Calculated properties

At the DFT-PBEsol level, NiCo2FeB2 (space group Cm, No. 8) shows a mean interatomic distance between iron and its 15 nearest neighbouring atoms of 2.443 angstrom and a mean interatomic distance between cobalt and its 15 nearest neighbouring atoms of 2.441 angstrom.